DFT results

an N dangling bond (backed by two Si) near the interface of Si3N4 on the polar faces of GaN, 1.8 Å into the amorphous Si3N4 from interface 2, the N face, (000-1), of GaN against Si3N4, total charge 0, reaction: N• + H2 → N-H + H by LC-ωPBE (remark: one path at one site in one model; an end point may not be fully relaxed; not checked against measurements) => reaction energy from separated reactants to separated products -0.34 eV
cubic RhSi [P2_13], B20 structure, in tension along [111], other stresses relaxed by DFT (r2SCAN) => stiffness of the softest long-wavelength acoustic wave (at 12.5% tensile strain) 9.9 GPa